Relaxed structures from a DFT study of ZrN (Fm-3m); in biaxial tension in (100)

They can include metastable forms, forms that only their symmetry keeps from distorting, and reference structures, such as a clean host or a free molecule. Many lattices were held, and may come from another functional.

The crystal (ZrN), relaxed in r2SCAN with its biaxial tensile strain held at 0.8% and its other strains free:
{"group": "I4/mmm", "cell": {"a": 3.269, "c": 4.57}, "sites": [["N", "2b", 0, 0, 0.5], ["Zr", "2a", 0, 0, 0]]}

The crystal (ZrN), relaxed in r2SCAN with its biaxial tensile strain held at 2% and its other strains free:
{"group": "I4/mmm", "cell": {"a": 3.308, "c": 4.546}, "sites": [["N", "2b", 0, 0, 0.5], ["Zr", "2a", 0, 0, 0]]}

The crystal (ZrN), relaxed in r2SCAN with its biaxial tensile strain held at 4% and its other strains free:
{"group": "I4/mmm", "cell": {"a": 3.373, "c": 4.512}, "sites": [["N", "2b", 0, 0, 0.5], ["Zr", "2a", 0, 0, 0]]}

The crystal (ZrN), relaxed in r2SCAN with its biaxial tensile strain held at 6% and its other strains free:
{"group": "I4/mmm", "cell": {"a": 3.437, "c": 4.48}, "sites": [["N", "2b", 0, 0, 0.5], ["Zr", "2a", 0, 0, 0]]}

The crystal (ZrN), relaxed in r2SCAN with its biaxial tensile strain held at 8% and its other strains free:
{"group": "I4/mmm", "cell": {"a": 3.502, "c": 4.45}, "sites": [["N", "2b", 0, 0, 0.5], ["Zr", "2a", 0, 0, 0]]}

The crystal (ZrN), relaxed in r2SCAN with its biaxial tensile strain held at 10% and its other strains free:
{"group": "I4/mmm", "cell": {"a": 3.567, "c": 4.423}, "sites": [["N", "2b", 0, 0, 0.5], ["Zr", "2a", 0, 0, 0]]}

The crystal (ZrN), relaxed in r2SCAN with its biaxial tensile strain held at 12% and its other strains free:
{"group": "I4/mmm", "cell": {"a": 3.632, "c": 4.396}, "sites": [["N", "2b", 0, 0, 0.5], ["Zr", "2a", 0, 0, 0]]}

The crystal (ZrN), relaxed in r2SCAN with its biaxial tensile strain held at 16% and its other strains free:
{"group": "I4/mmm", "cell": {"a": 3.762, "c": 4.342}, "sites": [["N", "2b", 0, 0, 0.5], ["Zr", "2a", 0, 0, 0]]}

The crystal (ZrN), relaxed in r2SCAN with its biaxial tensile strain held at 18% and its other strains free:
{"group": "I4/mmm", "cell": {"a": 3.827, "c": 4.318}, "sites": [["N", "2b", 0, 0, 0.5], ["Zr", "2a", 0, 0, 0]]}

The crystal (ZrN), relaxed in r2SCAN with its biaxial tensile strain held at 20% and its other strains free:
{"group": "I4/mmm", "cell": {"a": 3.891, "c": 4.294}, "sites": [["N", "2b", 0, 0, 0.5], ["Zr", "2a", 0, 0, 0]]}

The crystal (ZrN), relaxed in r2SCAN with its biaxial tensile strain held at 14% and its other strains free:
{"group": "I4/mmm", "cell": {"a": 3.697, "c": 4.367}, "sites": [["N", "2b", 0, 0, 0.5], ["Zr", "2a", 0, 0, 0]]}

The crystal (ZrN), relaxed in PBEsol with its biaxial tensile strain held at 0.8% and its other strains free:
{"group": "I4/mmm", "cell": {"a": 3.245, "c": 4.538}, "sites": [["N", "2b", 0, 0, 0.5], ["Zr", "2a", 0, 0, 0]]}

The crystal (ZrN), relaxed in PBEsol with its biaxial tensile strain held at 2% and its other strains free:
{"group": "I4/mmm", "cell": {"a": 3.284, "c": 4.518}, "sites": [["N", "2b", 0, 0, 0.5], ["Zr", "2a", 0, 0, 0]]}

The crystal (ZrN), relaxed in PBEsol with its biaxial tensile strain held at 4% and its other strains free:
{"group": "I4/mmm", "cell": {"a": 3.348, "c": 4.487}, "sites": [["N", "2b", 0, 0, 0.5], ["Zr", "2a", 0, 0, 0]]}

The crystal (ZrN), relaxed in PBEsol with its biaxial tensile strain held at 6% and its other strains free:
{"group": "I4/mmm", "cell": {"a": 3.413, "c": 4.457}, "sites": [["N", "2b", 0, 0, 0.5], ["Zr", "2a", 0, 0, 0]]}

The crystal (ZrN), relaxed in PBEsol with its biaxial tensile strain held at 8% and its other strains free:
{"group": "I4/mmm", "cell": {"a": 3.477, "c": 4.431}, "sites": [["N", "2b", 0, 0, 0.5], ["Zr", "2a", 0, 0, 0]]}

The crystal (ZrN), relaxed in PBEsol with its biaxial tensile strain held at 10% and its other strains free:
{"group": "I4/mmm", "cell": {"a": 3.542, "c": 4.405}, "sites": [["N", "2b", 0, 0, 0.5], ["Zr", "2a", 0, 0, 0]]}

The crystal (ZrN), relaxed in PBEsol with its biaxial tensile strain held at 12% and its other strains free:
{"group": "I4/mmm", "cell": {"a": 3.606, "c": 4.378}, "sites": [["N", "2b", 0, 0, 0.5], ["Zr", "2a", 0, 0, 0]]}

The crystal (ZrN), relaxed in PBEsol with its biaxial tensile strain held at 16% and its other strains free:
{"group": "I4/mmm", "cell": {"a": 3.735, "c": 4.326}, "sites": [["N", "2b", 0, 0, 0.5], ["Zr", "2a", 0, 0, 0]]}

The crystal (ZrN), relaxed in PBEsol with its biaxial tensile strain held at 18% and its other strains free:
{"group": "I4/mmm", "cell": {"a": 3.799, "c": 4.304}, "sites": [["N", "2b", 0, 0, 0.5], ["Zr", "2a", 0, 0, 0]]}

The crystal (ZrN), relaxed in PBEsol with its biaxial tensile strain held at 14% and its other strains free:
{"group": "I4/mmm", "cell": {"a": 3.67, "c": 4.35}, "sites": [["N", "2b", 0, 0, 0.5], ["Zr", "2a", 0, 0, 0]]}

The crystal (ZrN), relaxed in RPBE with its biaxial tensile strain held at 0.8% and its other strains free:
{"group": "I4/mmm", "cell": {"a": 3.292, "c": 4.602}, "sites": [["N", "2b", 0, 0, 0.5], ["Zr", "2a", 0, 0, 0]]}

The crystal (ZrN), relaxed in RPBE with its biaxial tensile strain held at 2% and its other strains free:
{"group": "I4/mmm", "cell": {"a": 3.331, "c": 4.579}, "sites": [["N", "2b", 0, 0, 0.5], ["Zr", "2a", 0, 0, 0]]}

The crystal (ZrN), relaxed in RPBE with its biaxial tensile strain held at 4% and its other strains free:
{"group": "I4/mmm", "cell": {"a": 3.397, "c": 4.544}, "sites": [["N", "2b", 0, 0, 0.5], ["Zr", "2a", 0, 0, 0]]}

The crystal (ZrN), relaxed in RPBE with its biaxial tensile strain held at 6% and its other strains free:
{"group": "I4/mmm", "cell": {"a": 3.462, "c": 4.511}, "sites": [["N", "2b", 0, 0, 0.5], ["Zr", "2a", 0, 0, 0]]}

The crystal (ZrN), relaxed in RPBE with its biaxial tensile strain held at 8% and its other strains free:
{"group": "I4/mmm", "cell": {"a": 3.527, "c": 4.481}, "sites": [["N", "2b", 0, 0, 0.5], ["Zr", "2a", 0, 0, 0]]}

The crystal (ZrN), relaxed in RPBE with its biaxial tensile strain held at 10% and its other strains free:
{"group": "I4/mmm", "cell": {"a": 3.593, "c": 4.453}, "sites": [["N", "2b", 0, 0, 0.5], ["Zr", "2a", 0, 0, 0]]}

The crystal (ZrN), relaxed in RPBE with its biaxial tensile strain held at 12% and its other strains free:
{"group": "I4/mmm", "cell": {"a": 3.658, "c": 4.423}, "sites": [["N", "2b", 0, 0, 0.5], ["Zr", "2a", 0, 0, 0]]}

The crystal (ZrN), relaxed in RPBE with its biaxial tensile strain held at 16% and its other strains free:
{"group": "I4/mmm", "cell": {"a": 3.789, "c": 4.368}, "sites": [["N", "2b", 0, 0, 0.5], ["Zr", "2a", 0, 0, 0]]}

The crystal (ZrN), relaxed in RPBE with its biaxial tensile strain held at 18% and its other strains free:
{"group": "I4/mmm", "cell": {"a": 3.854, "c": 4.343}, "sites": [["N", "2b", 0, 0, 0.5], ["Zr", "2a", 0, 0, 0]]}

The crystal (ZrN), relaxed in RPBE with its biaxial tensile strain held at 14% and its other strains free:
{"group": "I4/mmm", "cell": {"a": 3.723, "c": 4.393}, "sites": [["N", "2b", 0, 0, 0.5], ["Zr", "2a", 0, 0, 0]]}
